Computed values

We ran DFT (r2SCAN) on CsBa2GaTe4 (I-42m, no. 121) and found that its crystal density is 5.19 g cm⁻³ and its cohesive energy of the solid is 3.48 eV per atom.

When Na2AuSb (Cmcm, no. 63) is calculated with DFT (r2SCAN), the crystal density is 5.89 g cm⁻³, the formation energy ΔE_cp relative to the most competing phases is -67 meV per atom and the cohesive energy of the solid is 2.58 eV per atom.

In the lab, CuInTe2 (I-42d) shows a cohesive energy of 2.78 eV per atom (heat of atomization). In the lab, CuInTe2 (chalcopyrite, I-42d) shows a density of 6.1 g/cm³. We ran DFT-PBE on CuAu-ordered CuInTe2 (P-4m2) and found that its crystal density is 5.75 g cm⁻³, its formation energy ΔE_cp relative to the most competing phases is 3 meV per atom, its cohesive energy of the solid is 2.94 eV per atom and its density of states at the Fermi level is 0.013 per eV per atom.

We ran DFT (r2SCAN) on Sr2InRuO6 (P21/c, no. 14) and found that its crystal density is 6.21 g cm⁻³, its formation energy ΔE_cp relative to the most competing phases is -19 meV per atom and its cohesive energy of the solid is 5.15 eV per atom.